Formula & Case & Method & Remark & log10 uptake rate on Mo(110) minus log10 uptake rate on SiO2 at 150 °C \\
\hline
clean Mo(110) compared with amorphous SiO2 with an OH density of 4.1 nm⁻² & initial uptake of bis(tert-butylimido)bis(dimethylamido)molybdenum after the inhibitor bis(dimethylamino)dimethylsilane (100 Pa; a layer with a one-molecule gap in each cell wherever it stays), precursor at 10 Pa & transition-state theory on r²SCAN+rVV10 (no better than guessing on published processes) & this method missed its lab check on sticking probabilities; first steps on ideal surfaces, not a film's selectivity; one patch of a glass that a learned potential made; the slab has a lower form; this approach missed its lab check on selectivity; uptake on Mo(110) is rough; uptake on SiO2 is rough & 6.8 \\